We ran DFT (PBEsol) on K2AuH (R-3m) and found that its bulk elastic modulus is 13 GPa.
We ran DFT (PBEsol) on CdMgSSe (Cm) and found that its bulk elastic modulus is 54 GPa.
When ScBa2TaO6 (Amm2) is calculated with PET-MAD-S 1.6+D3(BJ) (machine-learned potential), the bulk elastic modulus is 129 GPa.
When rhombohedral KTaO₃ (R3̄) is calculated with DFT (PBEsol), the bulk elastic modulus is 80 GPa. When KTaO3 (cubic perovskite, Pm-3m) is measured, the bulk modulus is 235 GPa (adiabatic).
We ran DFT (PBEsol) on rhombohedral Zr₃Ti₃AgIn (R3) and found that its bulk elastic modulus is 115 GPa.
We ran PET-OMAD-S (machine-learned potential) on triclinic Mg₂Cd₄SeS₃Te₂ (P1) and found that its bulk elastic modulus is 49 GPa.
We ran hybrid DFT (HSE06) on trigonal V₂Os (P3̄m1) and found that its bulk elastic modulus is 298 GPa.
We ran DFT (PBEsol) on Pb2SnS2Se (P3m1) and found that its bulk elastic modulus is 58 GPa.
We ran SevenNet-0+D3(BJ) (machine-learned potential) on trigonal TeP₂O₆F₂ (P3̄) and found that its bulk elastic modulus is 13 GPa.
When rhombohedral ordered MgSi₀.₅Ge₀.₅O₃ (R3) is calculated with DFT (LDA), the bulk elastic modulus is 204 GPa.
We ran PET-OMat-S (machine-learned potential) on orthorhombic IrNiGe₂ (Pmc2₁) and found that its bulk elastic modulus is 150 GPa.
When Cu2HgSiSe3S (Cm) is calculated with DFT (PBEsol), the bulk elastic modulus is 72 GPa.